Task: estimate the optB88-vdW//rev-vdW-DF2 result for the reaction Ir(CH2CHCH2)(CO)2* → Ir(CO)2* + CH2CHCH2* on Si-terminated IrSi(011) (axes b < a < c) (remark: the same calculation in rev-vdW-DF2 missed its lab check).
Answer: activation barrier relative to the adsorbed reactant 0.01 eV

Task: estimate the r²SCAN+rVV10 result for the reaction Ru(tmm)(CO)3 → Ru(tmm)(CO)2* + CO* (Ru(tmm)(CO)3 = tricarbonyl(trimethylenemethane)ruthenium) at a full inhibitor layer of butanal (bound by butanal → C4H7O* + ½ H2; 4.0 per nm²), less one molecule per cell, on bare W(110) (1.48 nm² cell) (remark: not checked against measurements; the inhibitors move aside, over an unknown barrier).
Answer: reaction energy to the adsorbed products, relative to the separated reactants -2.78 eV

Q: What does PBEsol on r²SCAN+rVV10 geometries give for anatase-type TiO2 with 4 substitutional Ta and 1 vacancy, all on the Ti sublattice, per 16-formula-unit cell (lowest-energy configuration in the search, zero-stress geometry, symmetry P-4m2, a ≤ b along the parent anatase axes) (remark: not checked against measurements)?
A: The average a-axis dynamical effective charge of titanium is 6.29 e, the average Born effective charge of Ti along the b axis is 6.29 e, the ⟨Z*cc⟩ of Ti is 5.64 e, the average a-axis dynamical effective charge of tantalum is 7.71 e, the average Born effective charge of Ta along the b axis is 7.71 e and the ⟨Z*cc⟩ of Ta is 6.27 e.

Task: estimate the hybrid DFT (HSE06) result for yttrium-doped wurtzite Al0.75Sc0.25N (12.5% of cation sites) (0 GPa, Al30Sc12Y6N48 quasirandom supercell, single configuration).
Answer: c-axis longitudinal acoustic velocity with piezoelectric stiffening 8.34 km s⁻¹

Task: estimate the harmonic transition-state theory on optB88-vdW//rev-vdW-DF2 result for CH2C(C)O* dissociation to CHC(C)O* + H* at the (111) surface of molybdenum (remark: the same calculation in rev-vdW-DF2 missed its lab check on barriers).
Answer: log10(kf/s⁻¹) at 200 °C 3.2, log10(kf/s⁻¹) at 300 °C 4.9, log10(kf/s⁻¹) at 400 °C 6.1 and base-10 logarithm of the per-site reverse rate constant in s⁻¹ at 300 °C and unit coverages 3.4

Task: estimate the LAK on r²SCAN geometries result for a Ga atom (bonded to 4 O; 3.20 Å from the defect) at an O vacancy holding one H (charge -1; as H on metal; the missing O was bonded to 2 In, 1 Ga and 1 Zn; nearest metals In at 2.1 Å, Zn at 2.1 Å, Ga at 2.1 Å, In at 2.2 Å and Zn at 3.3 Å) in amorphous In-Ga-Zn oxide (In:Ga:Zn = 2:1:3) (remark: such values missed their lab check; a learned potential made the glass; metals trap two of the electrons, and in HSE06 such forms are almost never as stable as charge +1; includes a lasting rearrangement of the glass; the sign means little, as η is near 1).
Answer: quadrupole interaction constant C_Q of the ⁷¹Ga nucleus -9.1 MHz

Q: What does r²SCAN ΔSCF on r²SCAN+rVV10 geometries give for a surface Al atom (bonded to H and 3 O; level with the adsorbate-free surface's top heavy atom) beside reacted SiH4 (split into SiH3 (on O) and H (on Al)) on bare amorphous Al2O3 (coverage 0.90 per nm²) (remark: its lab check passed, but had no case like this; one small patch, and a learned potential made the glass; other products may be lower)?
A: The aluminum 2p3/2 core-electron binding energy shift (ΔCEBE) from the same level in the substrate is -0.72 eV, the initial-state Al 2p3/2 chemical shift referenced to the substrate signal is -0.98 eV and the final-state (screening) contribution to the Al 2p3/2 binding energy shift from the substrate line is 0.26 eV.

Task: estimate the PBE0-D3(BJ) result for the gas-phase reaction MoF5(NHtBu) → MoF5 + NHtBu.
Answer: d(Mo-N) to the leaving ligand in the reactant 1.912 Å, total Wiberg-Mayer bond order to the dissociating ligand 1.19, relaxed bond stiffness (inverse compliance) of the bond being cleaved 376 N/m, total Bader charge of the departing ligand in the reactant complex -0.13 e and De (frozen fragment geometries) 329 kJ mol⁻¹

Task: estimate the PBEsol on HSE06 geometries result for an O–N defect pair (O(i)–N(i)) in diamond cubic Si (charge 0, spin 1/2, about Cs symmetry, nucleus: O with 2 Si at 1.64 to 1.66 Å, part of the defect, 2.87 Å from the atom with the most spin) (remark: this charge is never the stable one).
Answer: isotropic hyperfine interaction with the oxygen-17 nucleus -13.3 MHz, axial component of the ¹⁷O hyperfine tensor, (A∥ − A_iso)/2 -0.25 MHz, quadrupolar coupling constant χ of oxygen-17 -4.59 MHz and net unpaired spin inside the atomic Voronoi polyhedron 0.013 electrons

Task: estimate the r²SCAN+rVV10 result for pseudomorphic titanium on iron (100) (film thickness of 3 monolayers).
Answer: WF 4.09 eV, nearest-neighbor distance from the first layer to substrate Fe 2.59 Å, top-layer spin magnetic moment per atom (Hirshfeld, absolute value) 0.79 Bohr magnetons and Ed − EF of the surface layer 1.16 eV

Q: What does hybrid DFT (HSE06) give for HfO2 in the polar orthorhombic Pca2_1 structure with W replacing 6.25% of the cations and 3.12% of the cation sites left empty for charge compensation (0 GPa, Hf29W2O64 quasirandom supercell, single configuration) (remark: not checked against measurements)?
A: The orientationally averaged ε∞ is 4.48.

Q: What does B3LYP-D4/C-PCM give for the first transition state in the aqueous oxidation of the Ga-Sb bond of GaCl2(H2O)-SbH2 (a cluster model of GaSb) by H2O2 (3 further explicit waters, etchant at 1 mol/L, multistep oxidation; at this point: Sb-O forms, O-O breaks and 4 H transfers)?
A: The Ga–Sb(leaving group) distance is 2.635 Å and the imaginary frequency (absolute value) is 509 cm^-1.

Q: What does rev-vdW-DF2//r²SCAN+rVV10 give for the reaction O-H* + benzaldehyde → O-(benzaldehyde·H)* on SiOCH, modeled as methylated amorphous SiO2 with 2.8 Si-CH3 and 1.4 OH per nm² (1.45 nm² of surface per supercell) (remark: r2SCAN+rVV10 missed its lab check on barriers; a lower, reacted state exists; one patch of a glass that a learned potential made; the slab may have a lower form)?
A: The activation energy from the adsorbed state is 1.45 eV.

Q: What does r²SCAN ΔSCF on r²SCAN+rVV10 geometries give for an N atom (bonded to 2 C and Hf, and to Hf of the surface; one of 2 alike) of intact adsorbed Hf(NMe2)4 on clean m-HfO2(-111) (surface coverage 0.76 nm⁻²) (remark: not checked against measurements)?
A: The N 1s binding energy shift relative to N bonded to 2 C and one Hf in gas-phase TDMAH is -0.13 eV, the initial-state contribution to the N 1s core-level shift relative to N bonded to 2 C and Hf in gas-phase Hf(NMe2)4 is 0.89 eV and the ΔBE_final-state(N 1s) vs. N bonded to 2 C and Hf in Hf(NMe2)4(g) is -1.02 eV.

Q: What does r²SCAN+rVV10 give for a freestanding (011)-oriented antipolar Pbca ZrO2 thin film with a thickness of 12 cation layers (orientation given in the axes of a 10.1 × 5.3 × 5.1 Å cell, both faces clean) (remark: not checked against measurements; the k-mesh can miss a band edge)?
A: The E_vac − E_VBM averaged over both surfaces is 6.63 eV, the electron affinity χ (two-surface average) is 2.48 eV and the theoretical electronic band gap (counting any surface states) is 4.16 eV.

Task: estimate the DFT (r2SCAN) result for a Ga atom (neighbours O at 1.85, 1.86, 1.89 and 2.10 Å; nearest metal Ga at 2.86 Å; 1.85 Å from the defect) with the most spin in its sphere at an O vacancy (charge +1; the missing O was bonded to 1 In, 1 Ga and 2 Zn; nearest metals Ga at 1.8 Å, Zn at 2.0 Å, In at 2.3 Å, Zn at 2.6 Å and Ga at 3.5 Å) in amorphous InGaZnO4 with a low mass density of 5.53 g cm⁻³ (remark: not checked against measurements; a learned potential made the glass; this method's Ga and In couplings were 30 to 70% too small in two measured radicals; the isotropic part lacks core polarization; this form is never the stable one in HSE06).
Answer: isotropic hyperfine coupling a_iso of gallium-69 814 MHz, ⁶⁹Ga hyperfine tensor principal component with the smallest absolute value 784 MHz, ⁶⁹Ga hyperfine principal value (intermediate in magnitude) 786 MHz and ⁶⁹Ga hyperfine tensor eigenvalue of greatest magnitude 872 MHz

Q: What does rev-vdW-DF2 give for Pt(PF3)4(ads) on PtSi(011) (b < a < c setting) with outermost Si layer?
A: The ΔZPE_ads is 0.01 eV, the adsorbate net charge from Bader charge analysis is -0.09 e, the ΔΦ_ads at an area of 1.58 nm² per adsorbate is -0.05 eV and the highest harmonic vibrational frequency of the adsorbate is 887 cm^-1.

Task: estimate the hybrid DFT (HSE06) result for a vacancy–O defect pair (VSi–OC) in 4H-SiC (4H polytype, charge +1, spin 3/2, on the hexagonal site of C and the quasi-cubic site of Si, about Cs symmetry, nucleus: Si with 4 C at 1.85 to 1.89 Å, 1.85 Å from the atom with the most spin, mean of 4 alike) (remark: a state with opposed spins is lower; not HSE06's ground state).
Answer: net unpaired spin inside the atomic Voronoi polyhedron 0.013 electrons, integrated s spin density inside the atomic PAW sphere -0.004 electrons, l = 1 component of the spin population in the atom's PAW sphere -0.009 electrons and Nd↑ − Nd↓ in the atom's PAW sphere 0.013 electrons

Q: What does rev-vdW-DF2//r²SCAN+rVV10 give for tricarbonyl(trimethylenemethane)ruthenium adsorbed on a full inhibitor layer of ethanol (bound by EtOH + OH* → C2H5O* + H2O; 4.7 per nm²), less one molecule per cell, on amorphous Ta2O5 with 4.7 OH per nm² (1.27 nm² cell) (remark: not checked against measurements; one patch of a glass that a learned potential made; the slab has a lower form)?
A: The adsorption energy for molecular (undissociated) adsorption, negative if favourable is -0.54 eV.

Task: estimate the ωB97M-V//ωB97X-D3(BJ) result for the gas-phase dissociation RhCp(CO)(CNMe) → RhCp(CNMe) + CO (CNMe: methyl isocyanide) (remark: not checked against measurements; a ground state's spin is unsure).
Answer: 0 K bond dissociation energy 2.22 eV

Q: What does r²SCAN-D4/SMD//B3LYP-D4 give for the reaction of aqueous HF with Ge(SiH3)2F-H (a cluster model of SiGe) that breaks the Ge-H bond (associative pathway, 3 additional explicit waters, etchant concentration 1 mol/L) (remark: this method missed its lab check)?
A: The Gibbs free energy of the reactant complex relative to the separated reactants at 25 °C is 26.2 kJ mol⁻¹, the Gibbs energy of the addition intermediate at 25 °C measured from the isolated reactants is 33.3 kJ mol⁻¹, the Gibbs energy change from the separated reactants to transition state 2 (Ge–H bond scission accompanied by hydrogen transfer) at 25 °C is 101.8 kJ mol⁻¹ and the relative Gibbs energy of the post-reaction complex (25 °C, separated reactants as zero) is 1.3 kJ mol⁻¹.

Task: estimate the LDA + Landauer transport result for Co at the (11-21)[1-100] symmetric tilt grain boundary in hcp Ru (substituting for Ru, 1.19 solute atoms per nm²) (remark: the same calculation in r2SCAN missed its lab check on pure metals' clean boundaries; what a magnetic solute adds depends strongly on the functional; the functionals differ on the solute's moment; may not be converged; its magnetic state is unsure).
Answer: RA of the spin-up channel alone 0.837 fΩ m² and RA of the spin-down channel alone 0.837 fΩ m²

Q: What does PBE0-D3(BJ) give for the gas-phase reaction Te(vinyl)Cl → TeCl + vinyl?
A: The d(Te-C) to the leaving ligand in the reactant is 2.083 Å, the total Wiberg-Mayer bond order to the dissociating ligand is 1.01, the relaxed bond stiffness (inverse compliance) of the bond being cleaved is 236 N/m, the total Bader charge of the departing ligand in the reactant complex is -0.27 e and the De (frozen fragment geometries) is 301 kJ mol⁻¹.

Q: What does r²SCAN+rVV10//rev-vdW-DF2 give for SiF2I2 on Si-terminated tetragonal MoSi2(112) (remark: the same calculation in rev-vdW-DF2 missed its lab check on binding energies)?
A: The adsorption Gibbs free energy ΔG_ads(T, p) at T = 200 °C and p = 10 Pa, harmonic approximation is 0.76 eV, the adsorption Gibbs free energy ΔG_ads(T, p) at T = 300 °C and p = 10 Pa, harmonic approximation is 1.02 eV and the adsorption Gibbs free energy ΔG_ads(T, p) at T = 400 °C and p = 10 Pa, harmonic approximation is 1.27 eV.

Task: estimate the hybrid DFT (HSE06) result for a vacancy of O next to a vacancy of Si in Si2N2O [Cmc21] (charge -1, spin 1/2, about C1 symmetry, nucleus: N with 2 Si at 1.63 Å, 2.98 Å from the atom with the most spin).
Answer: isotropic part of the nitrogen-14 hyperfine tensor 17.9 MHz, b(¹⁴N) in A∥ = a + 2b 3.12 MHz, ¹⁴N quadrupole coupling constant e²qQ/h -1.32 MHz, asymmetry parameter η 0.52, net unpaired spin inside the atomic Voronoi polyhedron 0.063 electrons and integrated s spin density inside the atomic PAW sphere 0.007 electrons

Q: What does scalar-relativistic r²SCAN give for a neutral Sc atom interacting with a second neutral Sc atom in vacuum (lowest-lying electronic state obtained)?
A: The energy gap between the two lowest electronic configurations found at 0.25 Å is 0.97 eV, the energy gap between the two lowest electronic configurations found at 0.3 Å is 0.79 eV, the energy gap between the two lowest electronic configurations found at 0.35 Å is 0.14 eV, the energy gap between the two lowest electronic configurations found at 0.7 Å is 0.50 eV, the energy gap between the two lowest electronic configurations found at 0.8 Å is 0.06 eV and the energy gap between the two lowest electronic configurations found at 0.9 Å is 0.25 eV.

Task: estimate the LAK ΔSCF on r²SCAN geometries result for a random atom in amorphous Ga-Zn oxide (Ga:Zn = 1:1) (defect-free) (remark: not checked against measurements; a learned potential made the glass).
Answer: shift in O 1s core-electron binding energy (ΔCEBE) from the O average of the film without defects, maximum of 16 sites 0.25 eV, 1σ spread of the O 1s core-level binding-energy shift over 16 sites 0.23 eV, O 1s core-level binding energy shift relative to the O average in the defect-free film, averaged over the 7 sites bonded to 2 Ga and 1 Zn -0.08 eV, O 1s core-level binding energy shift relative to the O average in the defect-free film, averaged over the 3 sites bonded to 1 Ga and 2 Zn -0.29 eV, O 1s core-level binding energy shift relative to the O average in the defect-free film, averaged over the 3 sites bonded to 1 Ga and 3 Zn -0.10 eV and site-averaged Zn 2p CLS (4 sites, site BE minus mean Zn BE in the defect-free film) -0.17 eV

Task: estimate the ωB97M-V//ωB97X-D3(BJ) result for the gas-phase dissociation AlCl(NMe2)⁺ → AlCl⁺ + NMe2 (remark: not checked against measurements).
Answer: reaction energy for dissociation at 0 K 3.99 eV

Q: What does hybrid DFT (HSE06) give for a Hf atom (bonded to 5 O at 1.89 to 2.17 Å; 2.8 Å into the amorphous Hf0.5Zr0.5O2 from the SiO2/Hf0.5Zr0.5O2 interface nearest the channel's lower face) in a stack of Hf0.5Zr0.5O2 on Si(001) with an interfacial SiO2 layer (remark: one small model of the interface)?
A: The IAO atomic charge of hafnium in the electronic ground state is 1.59 e.

Task: estimate the TASK on r²SCAN+rVV10 geometries result for a polar Pca2_1 HfO2(001) slab between the (110) faces of two niobium electrodes shorted together (8-cation-layer film, bcc-Nb strained to the film lattice, abrupt monodomain model, polarization referenced to the cubic fluorite phase) (remark: the same calculation in HSE06 missed its lab check).
Answer: Φn (P pointing away from the interface) 1.98 eV, electron Schottky barrier height with polarization pointing toward the interface 2.23 eV, depth of the valence-band maximum below the electrode Fermi level (P away from the interface) 3.89 eV and p-type SBH (polarization into the interface) 3.64 eV

Q: What does HSE06 on r²SCAN geometries give for an O atom (bonded to 2 In, 1 Ga and 1 Zn; 3.46 Å from the defect) at an O vacancy (charge +2; the missing O was bonded to 1 In and 2 Ga; nearest metals In at 2.2 Å, Ga at 2.7 Å, Ga at 2.8 Å, In at 3.3 Å and Ga at 3.5 Å) in amorphous 1:4:1 indium-gallium-zinc oxide (remark: such values missed their lab check; a learned potential made the glass)?
A: The NQCC C_Q for ¹⁷O is -4.01 MHz.

Q: What does HSE06 + one-dimensional multiphonon theory give for a substitutional Ir impurity at the Si site (IrSi) in β-Si3N4 (μ_tot(q = 0) = 1 μB, μ_tot(q = -1) = 2 μB) (remark: the spin is unsure; from an extrapolated curve; other routes probably dominate; such values missed their lab check badly, and real capture can be far faster)?
A: The σp (direct multiphonon, 300 K, q = -1) is 1e-22 cm², the σp (direct multiphonon, 150 K, q = -1) is 6e-23 cm², the σp (direct multiphonon, 450 K, q = -1) is 3.7e-22 cm², the direct multiphonon hole capture coefficient at 300 K for the defect in charge state -1 is 1.2e-15 cm³/s and the activation energy of the hole capture cross section near 300 K for charge state -1 is 0.06 eV.